Compound	Case	Functional	Remark	ETS (ref. neutral passivated site + h⁺ at the Si0.5Ge0.5 VBM) [eV]
a Ge dangling bond (backed by two Si and one Ge) near the interface of SiO2 on relaxed Si0.5Ge0.5(001)	0.5 Å into the Si0.5Ge0.5 from interface 2, total charge +1, reaction: Ge-H → bare Ge + H in a nearby bond	r2SCAN	one path at one site in one model; the same calculation in HSE06 missed its lab check	2.60